{"formula": "a-In–Ga–Zn–O with cation ratio In:Ga:Zn = 2:1:1", "case": "Ga atom (bonded to 4 O at 1.81 to 1.91 Å), non-defective cell, melt-quench realization 1", "xc": "HSE06 on r2SCAN geometries", "remark": "such values missed their lab check; a learned potential made the glass", "quadrupole coupling C_Q of ⁷¹Ga [MHz]": 17.7}